Simulation summary

| crystal | space group | system | method | result |
|---|---|---|---|---|
| zinc-blende indium phosphide | F4̄3m | pair made of interstitial hydrogen and carbon on the phosphorus site, charge 0, atom: P with 4 In at 2.50 to 2.59 Å, 3.6 Å from the defect | DFT (r2SCAN) | Bader charge of P (ground state) -0.82 e; change in the Bader charge of P (from the perfect crystal) 0.00 e |
| 2H-tungsten diselenide | - | pair made of rhenium on the tungsten site and phosphorus on the selenium site, 2H polytype, at the measured lattice, charge 0, Cs symmetry, local vibrational mode: the highest of 3 | DFT (r2SCAN) | harmonic wavenumber 387 cm-1 |